1. VMo2S4 (space group #15): r2SCAN shifted to the HSE06 gap refractive index at 589 nm (at 7° from c) 4.01, refractive index at 589 nm (nearly perpendicular to the bc plane) 4.39, refractive index at 589 nm (along b) 4.56
2. Li3Co(BO3)2 (space group P-1): r2SCAN+U shifted to the HSE06 gap refractive index at 589 nm (at 36° from b) 1.68, refractive index at 589 nm (at 55° from a) 1.87, refractive index at 589 nm (at 37° from a) 1.93
3. LiCa2PuTe4 (space group P2/m): r2SCAN+rVV10 shifted to the HSE06 gap refractive index at 589 nm (at 40° from a) 2.74, refractive index at 589 nm (at 21° from c) 2.87, refractive index at 589 nm (along b) 2.89
4. CH6N5NaO3 (space group C2/c): r2SCAN+rVV10 shifted to the HSE06 gap refractive index at 589 nm (along c) 1.43, refractive index at 589 nm (along b) 1.69, refractive index at 589 nm (perpendicular to the bc plane) 1.73
5. Cs2NpO2F4 (space group C2/m): r2SCAN shifted to the HSE06 gap refractive index at 589 nm (at 34° from c) 1.55, refractive index at 589 nm (along b) 1.57, refractive index at 589 nm (at 35° from a) 1.70
6. Cs2RbF3 (space group #71): r2SCAN shifted to the HSE06 gap refractive index at 589 nm (along a) 1.51, refractive index at 589 nm (along b) 1.51, refractive index at 589 nm (along c) 1.50
7. CsBe2SbCl8 (space group #148): r2SCAN shifted to the HSE06 gap with spin–orbit coupling refractive index at 589 nm (across c) 1.98, refractive index at 589 nm (along c) 2.00
8. NaV(HPO4)2 (space group C2/c): r2SCAN+U shifted to the HSE06 gap refractive index at 589 nm (at 28° from c) 1.61, refractive index at 589 nm (at 46° from a) 1.64, refractive index at 589 nm (along b) 1.64